Computed values

[r2SCAN on HSE06 geometries] Si-I, substitutional gallium neighboring substitutional aluminum, charge -1, spin 1/2, about C3v symmetry, nucleus: Si with 4 Si at 2.35 to 2.36 Å, 3.71 Å from the atom with the most spin, mean of 3 alike (remark: the isotropic part lacks core polarization): ²⁹Si Fermi contact term = -23.2 MHz, axial component b of the ²⁹Si hyperfine tensor (A∥ = a + 2b) = -4.15 MHz